BN (Fmm2), -2.4% biaxial strain in the (010) plane | optB88-vdW | strain energy per atom: 37.77 meV atom⁻¹ | average in-plane normal stress (+ tensile, − compressive): -29.94 GPa
NiPt$_{3}$Si$_{4}$ (#6) | r2SCAN | density of states N(E) averaged over approximately E$_{F}$ ± 0.2 eV: 0.246 states/eV per atom